Calculated properties

MACE-MPA-0 (machine-learned potential) predicts that MnRuNiAl (F-43m) has a bulk modulus B0 of 183 GPa.

SevenNet-l3i5+D3(BJ) (machine-learned potential) predicts that Ca2CuSb (I4/mmm) has a bulk modulus B0 of 51 GPa.

PET-OMat-S (machine-learned potential) predicts that Hf6 In2 N1 (Fm3̄m, #225) has a bulk modulus B0 of 124 GPa.

rVV10 gives C1 Se3 Ta3 (R3̄, #148) a bulk modulus B0 of 64 GPa.

PET-OMat-S (machine-learned potential) gives Al2 Ru8 Ta1 Zr5 (P2/m, #10) a bulk modulus B0 of 190 GPa.

GGA-PBEsol gives Au1 Cu2 La4 Ru1 (Pmm2, #25) a bulk modulus B0 of 64 GPa.

PET-OMat-S (machine-learned potential) gives O6 Ta2 Zn1 (C2, #5) a bulk modulus B0 of 99 GPa.

rVV10 gives PdTeO3 (C2/m) a bulk modulus B0 of 48 GPa.

r²SCAN gives Al3 Hf1 Ni1 Pt2 Ti2 (Amm2, #38) a bulk modulus B0 of 167 GPa.

CHGNet 0.3.0 (machine-learned potential) predicts that In1 O4 W1 (I4₁/a, #88) has a bulk modulus B0 of 145 GPa.

PET-OMat-S (machine-learned potential) predicts that Ag5 Ir8 Rh1 (Amm2, #38) has a bulk modulus B0 of 184 GPa.

GGA-PBEsol gives Ti5O2 (C2/c) a bulk modulus B0 of 178 GPa.

GGA-PBEsol predicts that Ni1 Zn3 Zr2 (P6₃/mmc, #194) has a bulk modulus B0 of 133 GPa.

PET-OMat-S (machine-learned potential) predicts that WCo2Ni (I4/mmm) has a bulk modulus B0 of 251 GPa.

r²SCAN predicts that Mg1 O7 P2 Sr1 (C2, #5) has a bulk modulus B0 of 102 GPa.

GGA-PBEsol predicts that Hf1 N5 Nb1 Zr3 (I4mm, #107) has a bulk modulus B0 of 282 GPa.